Simulation summary

Q: What does r²SCAN give for ScZrCo2 (space group Fm-3m)?
A: The density is 6.60 g/cm^3, the formation energy ΔE_cp relative to the most competing phases is -8 meV/atom, the cohesive energy is 5.12 eV atom⁻¹ and the DOS at the Fermi level is 0.41 per eV per atom.

Q: What does r²SCAN give for Sc4VMo7B8C4 (space group Amm2)?
A: The density is 6.56 g/cm^3, the formation energy ΔE_cp relative to the most competing phases is -5 meV/atom, the cohesive energy is 6.49 eV atom⁻¹ and the DOS at the Fermi level is 0.36 per eV per atom.

Q: What does r²SCAN give for cubic Sc3MnO (space group Pm-3m)?
A: The density is 3.97 g/cm^3, the formation energy ΔE_cp relative to the most competing phases is 3 meV/atom, the cohesive energy is 4.96 eV atom⁻¹ and the DOS at the Fermi level is 0.87 per eV per atom.

Task: estimate the r²SCAN+rVV10 result for PaTe (space group Pm-3m).
Answer: density 11.19 g/cm^3, formation energy ΔE_cp relative to the most competing phases 35 meV/atom, cohesive energy 5.48 eV atom⁻¹ and DOS at the Fermi level 0.98 per eV per atom

Q: What does r²SCAN give for V5CuB6 (space group Pmmn)?
A: The density is 5.96 g/cm^3, the formation energy ΔE_cp relative to the most competing phases is 52 meV/atom, the cohesive energy is 6.13 eV atom⁻¹ and the DOS at the Fermi level is 0.37 per eV per atom.

Task: estimate the r²SCAN result for cubic ZrTi3Fe4Sb4 (space group P-43m).
Answer: density 7.09 g/cm^3, formation energy ΔE_cp relative to the most competing phases 52 meV/atom, cohesive energy 4.42 eV atom⁻¹ and DOS at the Fermi level 0.38 per eV per atom

In the lab, ZrBeSi (P63/mmc) shows a density of 4.95 g/cm³ (filled NiAs type, X-ray diffraction).
Q: What does r²SCAN give for ZrBeSi (space group P63/mmc)?
A: The density is 4.89 g/cm^3, the formation energy ΔE_cp relative to the most competing phases is -106 meV/atom, the cohesive energy is 5.50 eV atom⁻¹ and the DOS at the Fermi level is 0.14 per eV per atom.

Task: estimate the r²SCAN+rVV10 result for SrCdPF (space group P4/nmm).
Answer: density 5.22 g/cm^3, formation energy ΔE_cp relative to the most competing phases 31 meV/atom and cohesive energy 3.97 eV atom⁻¹

Task: estimate the LDA result for Nb2CS MAX phase (space group P6_3/mmc).
Answer: density 7.26 g/cm^3, formation energy ΔE_cp relative to the most competing phases -12 meV/atom and DOS at the Fermi level 0.39 per eV per atom

Task: estimate the r²SCAN result for rhombohedral TiVC2 (space group R-3m).
Answer: density 5.39 g/cm^3, cohesive energy 6.91 eV atom⁻¹ and DOS at the Fermi level 0.40 per eV per atom

Task: estimate the r²SCAN result for orthorhombic CsY4Ni3C9 (space group Pmn2_1).
Answer: density 5.04 g/cm^3, formation energy ΔE_cp relative to the most competing phases 87 meV/atom, cohesive energy 6.16 eV atom⁻¹ and DOS at the Fermi level 0.20 per eV per atom

Q: What does r²SCAN+rVV10 give for Y3Si2Te2 (space group P-6m2)?
A: The density is 5.54 g/cm^3, the formation energy ΔE_cp relative to the most competing phases is 32 meV/atom, the cohesive energy is 5.19 eV atom⁻¹ and the DOS at the Fermi level is 0.23 per eV per atom.

Task: estimate the r²SCAN result for tetragonal Ni3CuBe2Zn (space group I4mm).
Answer: density 7.72 g/cm^3, formation energy ΔE_cp relative to the most competing phases 27 meV/atom, cohesive energy 4.16 eV atom⁻¹ and DOS at the Fermi level 0.29 per eV per atom

Q: What does r²SCAN give for GaAlTeO6 (space group P42nm)?
A: The density is 5.92 g/cm^3, the formation energy ΔE_cp relative to the most competing phases is 3 meV/atom and the cohesive energy is 4.88 eV atom⁻¹.

Q: What does r²SCAN give for monoclinic ScTaNi2Al2 (space group C2/m)?
A: The density is 7.55 g/cm^3, the cohesive energy is 5.27 eV atom⁻¹ and the DOS at the Fermi level is 0.656 per eV per atom.

Task: estimate the r²SCAN result for tetragonal Ti8Ga4N (space group P4/mbm).
Answer: density 5.73 g/cm^3, cohesive energy 4.82 eV atom⁻¹ and DOS at the Fermi level 0.576 per eV per atom